At the PET-OMat-S (machine-learned potential) level, ZnCu2GeSe4 (I-4) (remark: without LO-TO splitting) shows a top optical phonon of 242 cm-1.